Calculations on a single V adatom on suspended graphene with a tetravacancy made by removing one C atom and its three neighbours, each of its 6 edge atoms terminated by one H (at the transition state for passing through) with r2SCAN+rVV10 yield a minimum V–H distance of 2.06 Å.